Computed values

When a sheet of ZrSnS4 (P21/m) (1 layer) is calculated with rVV10, the computed E_gap is 1.3 eV. When an arsenic dopant on a silicon site in cubic inverse perovskite Ca3SiO (1 of 7 replaced) is calculated with BEEF-vdW (remark: doubtful: it includes the strain energy of another functional's geometry), the energy of substitution is -1.0 eV. We ran MACE-MPA-0 (machine-learned potential) on a neutral missing thallium atom in Tl2ZnSiTe4 (I-42m, tetragonal) (32-atom supercell, referenced to the pure elements) and found that its formation energy E_f is 0.7 eV. When a neutral scandium self-interstitial in MgSc2Br6 (C2/m, monoclinic) (27-site supercell) is calculated with r2SCAN+rVV10, the DOS near EF (about ±0.4 eV) is 0.440 states/eV per atom.